| formula | case | theory | remark | thermochemical threshold at 0 K [eV] |
|---|---|---|---|---|
| gas-phase dissociative electron attachment e⁻ + MgCp(vinyl) → MgCp⁻ + C2H3 | - | CCSD(T)//ωB97X-D3(BJ) | not checked against measurements | 2.17 |
| gas-phase dissociative electron attachment e⁻ + IrCp(OH2) → IrCp⁻ + H2O | - | CCSD(T)//ωB97X-D3(BJ) | not checked against measurements; a ground state's spin is unsure | -0.34 |
| gas-phase dissociative ionization e⁻ + ZnH(OSiMe3) → Zn(OSiMe3)⁺ (rearranged) + H + 2 e⁻ | - | CCSD(T)//ωB97X-D3(BJ) | not checked against measurements | 9.59 |
| the gas-phase dissociative electron attachment e⁻ + ScCl3(thf) → ScCl3⁻ + THF | thf: tetrahydrofuran | PBE0-D3(BJ)//ωB97X-D3(BJ) | not checked against measurements | -0.24 |
| gas-phase dissociative ionization e⁻ + Sn(allyl)Me3 → SnMe3 + allyl⁺ + 2 e⁻ | - | CCSD(T)//ωB97X-D3(BJ) | not checked against measurements | 10.51 |
| the gas-phase dissociative electron attachment e⁻ + CoCp(py) → Co(py)⁻ + Cp | py: pyridine | PBE0-D3(BJ)//ωB97X-D3(BJ) | not checked against measurements; the double hybrid and the other functionals disagree; a ground state's spin is unsure | 2.82 |
| gas-phase dissociative ionization e⁻ + WCl5(SMe) → WCl5 + SMe⁺ (rearranged) + 2 e⁻ | - | PBE0-D3(BJ)//ωB97X-D3(BJ) | not checked against measurements | 9.46 |
| gas-phase dissociative electron attachment e⁻ + Zr(OMe)4(NHMe2) → Zr(OMe)3(NHMe2) + OCH3⁻ | - | PBE0-D3(BJ)//ωB97X-D3(BJ) | not checked against measurements | 3.23 |
| the gas-phase dissociative ionization e⁻ + ZrCl3(NiPr2) → ZrCl3⁺ + NiPr2 + 2 e⁻ | - | r²SCAN-D4//ωB97X-D3(BJ) | not checked against measurements | 11.53 |
| the gas-phase ion-pair formation e⁻ + CoCp(CO)(thf) → CoCp(CO)⁻ + THF⁺ + e⁻ | thf: tetrahydrofuran | PBE0-D3(BJ)//ωB97X-D3(BJ) | not checked against measurements; a ground state's spin is unsure | 8.68 |
| gas-phase dissociative electron attachment e⁻ + Pt(MeCp)HMe2 → Pt(MeCp)HMe⁻ + CH3 | - | B2GP-PLYP-D3(BJ)//ωB97X-D3(BJ) | not checked against measurements | 0.79 |
| gas-phase ion-pair formation e⁻ + Sb(SMe)3 → Sb(SMe)2⁺ + SMe⁻ + e⁻ | - | CCSD(T)//ωB97X-D3(BJ) | not checked against measurements | 7.44 |
| gas-phase dissociative electron attachment e⁻ + PdCp(allyl) → PdCp + allyl⁻ | - | CCSD(T)//ωB97X-D3(BJ) | not checked against measurements; a structure keeps a stray imaginary mode | 2.83 |
| gas-phase dissociative ionization e⁻ + TeMe(NEt2) → TeMe⁺ + NEt2 + 2 e⁻ | - | ωB97M-V//ωB97X-D3(BJ) | not checked against measurements | 9.99 |
| gas-phase dissociative electron attachment e⁻ + P(SiMe3)Cl2 → PCl2 + SiMe3⁻ | - | CCSD(T)//ωB97X-D3(BJ) | not checked against measurements | 2.02 |
| gas-phase dissociative ionization e⁻ + MnCp(C2H4)(CO)2 → MnCp(CO)2 + C2H4⁺ + 2 e⁻ | - | B2GP-PLYP-D3(BJ)//ωB97X-D3(BJ) | not checked against measurements; the double hybrid and the other functionals disagree; a ground state's spin is unsure; spin-contaminated | 12.61 |
| gas-phase dissociative electron attachment e⁻ + GeH(NMe2)2 → GeH(NMe2) + NMe2⁻ | - | CCSD(T)//ωB97X-D3(BJ) | not checked against measurements | 0.77 |
| gas-phase dissociative ionization e⁻ + RuH(iPr-amd)(CO)2 → Ru(iPr-amd)(CO)2⁺ + H + 2 e⁻ | iPr-amd: N,N'-diisopropylacetamidinato | B2GP-PLYP-D3(BJ)//ωB97X-D3(BJ) | not checked against measurements; a ground state's spin is unsure | 9.83 |
| gas-phase dissociative ionization e⁻ + Mo(NMe2)2 → Mo(NMe2) + NMe2⁺ (rearranged) + 2 e⁻ | - | B2GP-PLYP-D3(BJ)//ωB97X-D3(BJ) | not checked against measurements | 9.05 |
| gas-phase dissociative electron attachment e⁻ + Co(CO)(NO)(CNMe) → Co(CO)(NO) + CNMe⁻ (as loosely held pieces) | CNMe: methyl isocyanide | CCSD(T)//ωB97X-D3(BJ) | not checked against measurements; some of this molecule's thresholds have a large triples correction | 2.03 |
| dissociative electron attachment to GaH2N(SiMe3)2 in the gas phase yielding the GaH2⁻ anion and the neutral •N(SiMe3)2 radical | hmds: bis(trimethylsilyl)amido | PBE0-D3(BJ)//ωB97X-D3(BJ) | not checked against measurements | 2.85 |
| the gas-phase dissociative electron attachment e⁻ + Ge(Me-amd)2 → Ge(Me-amd) + Me-amd⁻ | Me-amd: N,N'-dimethylacetamidinato | r²SCAN-D4//ωB97X-D3(BJ) | not checked against measurements | 1.27 |
| gas-phase dissociative ionization e⁻ + YH(tBu)2 → Y(tBu)2⁺ (rearranged) + H + 2 e⁻ | - | r²SCAN-D4//ωB97X-D3(BJ) | not checked against measurements | 7.80 |
| gas-phase dissociative electron attachment e⁻ + SnMe(OMe)2 → Sn(OMe)2 + CH3⁻ | - | CCSD(T)//ωB97X-D3(BJ) | not checked against measurements | 0.68 |
| gas-phase dissociative electron attachment e⁻ + Te(NHMe)(NEtMe) → Te(NHMe)⁻ + NEtMe | - | B2GP-PLYP-D3(BJ)//ωB97X-D3(BJ) | not checked against measurements | 0.29 |
| the gas-phase dissociative electron attachment e⁻ + Zr(vinyl)(NMe2)3 → Zr(NMe2)3 + C2H3⁻ | - | B2GP-PLYP-D3(BJ)//ωB97X-D3(BJ) | not checked against measurements | 3.04 |
| gas-phase dissociative electron attachment e⁻ + SbH(iPr)2 → SbH(iPr) + iPr⁻ | - | ωB97M-V//ωB97X-D3(BJ) | not checked against measurements | 2.46 |
| gas-phase dissociative ionization e⁻ + Co(acac)(C4H6) → Co(C4H6) + acac⁺ (rearranged) + 2 e⁻ | acac: acetylacetonato, ligand: butadiene | r²SCAN-D4//ωB97X-D3(BJ) | not checked against measurements; a ground state's spin is unsure | 12.92 |
| the gas-phase dissociative electron attachment e⁻ + ScCp2H → ScCpH⁻ + Cp | - | ωB97M-V//ωB97X-D3(BJ) | not checked against measurements; a ground state's spin is unsure; spin-contaminated | 4.11 |
| gas-phase ion-pair formation e⁻ + MnCp(CO)(CNMe) → Mn(CO)(CNMe)⁺ + Cp⁻ + e⁻ | CNMe: methyl isocyanide | ωB97M-V//ωB97X-D3(BJ) | not checked against measurements; a ground state's spin is unsure | 6.99 |
| gas-phase dissociative electron attachment e⁻ + HfCl2(OiPr) → HfCl(OiPr)⁻ + Cl | - | CCSD(T)//ωB97X-D3(BJ) | not checked against measurements | 4.30 |
| gas-phase dissociative electron attachment e⁻ + V(NtBu)Br3 → VBr3⁻ + NtBu | - | r²SCAN-D4//ωB97X-D3(BJ) | not checked against measurements; the double hybrid and the other functionals disagree | 1.40 |